Simulation summary

GaAs (gallium monoarsenide), missing arsenic atom complexed with arsenic-site nitrogen, charge -1, atom: As with 4 Ga at 2.43 to 2.54 Å, 3.9 Å from the defect
functional: r²SCAN ΔSCF
remark: such values missed their lab check; one k-point can split like atoms by about 0.3 eV
As 3d binding energy shift with respect to the pristine bulk: -0.43 eV
initial-state contribution to the As 3d core-level shift relative to the perfect crystal: -0.35 eV
screening contribution to the As 3d binding-energy shift with respect to the pristine crystal: -0.08 eV

Al2O3 on In0.5Ga0.5As(110), As atom (bonded to 2 Ga at 2.46 Å and 1 In at 2.67 Å; 2.5 Å from the defect's centre; 0.5 Å into the In0.5Ga0.5As from the interface) at a Ga dangling bond (backed by three As) (charge +1; 1.3 Å into the In0.5Ga0.5As from the interface) in a stack
functional: PBEsol ΔSCF on HSE06 geometries
remark: atoms' shifts narrowly missed their lab check; one small model of the interface; the alloy is an ordered stand-in
As 3d XPS peak shift towards higher binding energy from the mean peak position inside defect-free In₀.₅Ga₀.₅As: 0.18 eV
initial-state As 3d CLS vs. the mean line of the defect-free In₀.₅Ga₀.₅As interior: 0.15 eV
screening part of ΔBE(As 3d) vs. avg. BE inside defect-free In₀.₅Ga₀.₅As: 0.03 eV